r²SCAN predicts that the η-carbide-type Ti3Cr3O(111) surface (ISPIN = 1) has a γ_surf of 2.42 J/m2.